Relaxed structures from a DFT study of an ordered monolayer of the phosphonic acid C10H6F17O3P (R-PO(OH)2 → RPO3H* + ½ H2, R = 1H,1H,2H,2H-perfluorodecyl) on bare Cu(111)

They can include metastable forms, forms that only their symmetry keeps from distorting, and reference structures, such as a clean host or a free molecule. Many lattices were held, and may come from another functional. Learned potentials proposed many of the starting structures, and made any amorphous part.

A slab (20 C, 40 Cu, 34 F, 10 H, 6 O and 2 P atoms), relaxed in rev-vdW-DF2 with the first 20 atoms held:
112
Lattice="10.07 4.3604 0 -2.5175 4.3604 0 0 0 42" pbc="T T F"
Cu 0 1.453 1
Cu 2.518 1.453 1
Cu -1.259 3.634 1
Cu 1.259 3.634 1
Cu 3.776 3.634 1
Cu 6.294 3.634 1
Cu 2.518 5.814 1
Cu 5.035 5.814 1
Cu 7.553 5.814 1
Cu 6.294 7.994 1
Cu 1.259 0.727 3.055
Cu 0 2.907 3.055
Cu 2.517 2.907 3.055
Cu 5.035 2.907 3.055
Cu 1.259 5.087 3.055
Cu 3.776 5.087 3.055
Cu 6.294 5.087 3.055
Cu 8.811 5.087 3.055
Cu 5.035 7.267 3.055
Cu 7.553 7.267 3.055
Cu -1.266 2.206 5.129
Cu 1.256 2.2 5.122
Cu 3.782 2.19 5.104
Cu -2.504 4.36 5.133
Cu 5.038 4.38 5.147
Cu 7.542 4.364 5.13
Cu 3.786 6.544 5.142
Cu 6.28 6.543 5.139
Cu 0.001 4.347 5.167
Cu 2.503 4.371 5.16
Cu -0.015 1.473 7.135
Cu 2.509 1.464 7.129
Cu 3.768 3.651 7.154
Cu 6.318 3.66 7.206
Cu 2.5 5.809 7.174
Cu 7.576 5.821 7.175
Cu 6.295 8.02 7.173
Cu 1.283 3.625 7.314
Cu -1.28 3.656 7.323
Cu 5.087 5.822 7.297
O 5.248 2.636 8.865
O 5.071 6.052 9.319
O 1.401 3.519 9.427
O -1.164 3.878 9.377
H 0.488 0.971 9.887
P 3.721 6.43 9.928
P 0.036 3.213 10.076
H 2.471 4.577 10.121
O -0.213 1.642 10.151
H 6.723 4.254 10.658
O 3.043 5.205 10.675
C 6.413 3.339 11.193
H 5.401 3.522 11.593
H -0.007 4.949 11.628
C -0.006 3.852 11.758
H 5.897 7.2 11.917
H 2.122 3.482 12.192
H -0.981 3.572 12.188
C 4.88 7.35 12.315
C 1.141 3.441 12.69
F 7.833 5.301 12.74
H 4.579 6.428 12.837
H 0.99 2.425 13.088
C 7.439 4.113 13.34
F 1.395 5.705 13.39
F 6.179 4.33 13.857
C 1.166 4.417 13.854
F 7.164 8.128 13.989
F 3.469 4.195 14.298
C 8.416 3.828 14.525
F -0.07 4.429 14.461
C 2.252 4.11 14.926
F 5.576 6.958 15.03
F 8.714 6.093 15.185
F 2.063 2.822 15.352
C 8.426 4.86 15.707
F 2.5 6.328 15.76
C 2.255 5.049 16.181
F -1.872 4.62 16.309
F 7.183 4.885 16.262
F 4.541 4.614 16.702
C 9.467 4.557 16.848
F 1.019 4.992 16.751
C 3.31 4.683 17.283
F 6.721 7.653 17.312
F -0.461 2.456 17.611
F 2.983 3.461 17.794
F 3.918 6.873 17.977
C -0.657 1.184 18.073
C 3.385 5.716 18.466
F 1.664 1.013 18.621
F 8.18 5.458 18.646
F 2.124 5.959 18.925
C 0.426 0.903 19.18
F 5.463 4.815 19.224
F -2.262 3.99 19.643
C 4.251 5.24 19.687
F 0.656 3.14 19.981
F 5.233 7.355 20.217
F 3.61 4.197 20.292
C 0.376 1.874 20.408
C 4.505 6.343 20.768
F -0.87 1.851 20.964
F 2.657 1.501 21.111
F 3.303 6.833 21.194
C 1.385 1.541 21.56
F 6.508 5.398 21.7
C 5.288 5.869 22.037
F -1.435 4.718 22.138
F 1.285 2.515 22.494
F 4.612 4.913 22.707
F 5.447 6.938 22.853

A slab (10 C, 28 Cu, 17 F, 5 H, 3 O and 1 P atoms), relaxed in rev-vdW-DF2 with the first 14 atoms held:
64
Lattice="5.035 4.3604 0 -6.2938 2.1802 0 0 0 42" pbc="T T F"
Cu -2.518 1.453 1
Cu 0 1.453 1
Cu -3.776 3.634 1
Cu -1.259 3.634 1
Cu 1.259 3.634 1
Cu 3.776 3.634 1
Cu 0 5.814 1
Cu -1.259 0.727 3.055
Cu -5.035 2.907 3.055
Cu -2.518 2.907 3.055
Cu 0 2.907 3.055
Cu 2.517 2.907 3.055
Cu -1.259 5.087 3.055
Cu 1.259 5.087 3.055
Cu 1.247 2.153 5.149
Cu -2.518 4.344 5.112
Cu 0.003 4.339 5.118
Cu -1.259 2.144 5.188
Cu -6.288 2.181 5.152
Cu -3.76 2.155 5.155
Cu 2.521 4.354 5.153
Cu -3.748 3.623 7.187
Cu -1.251 3.636 7.181
Cu 1.256 3.607 7.193
Cu 3.776 3.589 7.195
Cu -0.01 5.771 7.192
Cu -2.54 1.425 7.312
Cu 0.038 1.42 7.322
O -2.569 1.486 9.307
O 0.045 1.48 9.329
P -1.272 1.596 10.099
H -1.271 3.964 10.225
C -1.31 3.171 10.995
O -1.314 0.457 11.233
H 4.599 4.42 11.413
H -2.293 3.236 11.49
H 0.818 3.29 11.508
F -0.012 5.711 11.87
C -0.166 3.325 12.004
C -0.272 4.641 12.742
H -0.201 2.518 12.756
F -1.553 4.838 13.216
F 1.944 4.39 13.577
F -3.296 2.57 13.85
C 0.693 4.784 13.954
F -5.439 2.517 14.418
C -4.24 1.875 14.557
F 0.249 3.922 14.922
F 2.195 2.096 15.974
C -3.848 1.897 16.074
F -2.05 3.453 16.224
F -2.844 0.994 16.276
C -3.359 3.301 16.579
F 0.094 5.885 16.801
F 3.68 3.52 17.8
C -3.481 3.486 18.132
F 1.506 1.556 18.439
C -2.593 4.658 18.683
F -3.097 2.33 18.751
F -1.312 4.211 18.815
F 2.091 3.729 19.955
C 3.245 3.038 20.068
F 4.2 3.873 20.536
F -3.22 4.209 20.953

A slab (10 C, 28 Cu, 17 F, 5 H, 3 O and 1 P atoms), relaxed in rev-vdW-DF2 with the first 14 atoms held:
64
Lattice="5.035 4.3604 0 -6.2938 2.1802 0 0 0 42" pbc="T T F"
Cu -2.518 1.453 1
Cu 0 1.453 1
Cu -3.776 3.634 1
Cu -1.259 3.634 1
Cu 1.259 3.634 1
Cu 3.776 3.634 1
Cu 0 5.814 1
Cu -1.259 0.727 3.055
Cu -5.035 2.907 3.055
Cu -2.518 2.907 3.055
Cu 0 2.907 3.055
Cu 2.517 2.907 3.055
Cu -1.259 5.087 3.055
Cu 1.259 5.087 3.055
Cu -1.261 2.162 5.141
Cu -0.014 4.333 5.132
Cu 2.517 4.361 5.142
Cu -1.259 6.518 5.116
Cu -3.765 2.173 5.177
Cu 1.27 2.155 5.152
Cu -2.529 4.326 5.164
Cu 0.014 1.395 7.175
Cu -1.226 3.612 7.23
Cu 1.266 3.635 7.187
Cu 3.79 3.609 7.185
Cu -0.01 5.775 7.202
Cu -2.517 1.403 7.273
Cu -3.822 3.64 7.319
O -1.631 2.401 8.978
O -3.852 3.676 9.4
P -2.572 3.097 9.981
H -1.279 5.073 9.989
C -1.58 4.375 10.793
O -2.894 2.011 11.115
H -0.667 3.883 11.169
F -0.092 0.7 11.44
H -3.816 2.018 11.448
H 3.027 3.365 11.557
C -2.313 5.12 11.915
C -1.466 6.274 12.409
F -0.154 5.832 12.669
H -2.528 4.447 12.76
F 0.592 2.379 13.361
F -1.934 0.92 13.546
C -0.691 0.382 13.74
C 0.24 1.49 14.342
F 4.246 3.738 14.667
F -4.916 3.072 14.805
F -1.188 3.302 14.972
C -0.426 2.306 15.516
F 1.647 3.464 15.726
F -1.234 1.486 16.245
C 0.634 2.94 16.478
F 0.041 5.243 16.694
F 1.13 1.942 17.266
C 0.081 4.078 17.406
F -1.188 3.764 17.801
F 2.284 4.195 18.35
F -3.671 2.298 18.675
C 0.962 4.294 18.687
C 0.761 5.68 19.382
F -0.557 5.965 19.504
F 0.659 3.321 19.59
F 1.314 5.638 20.613
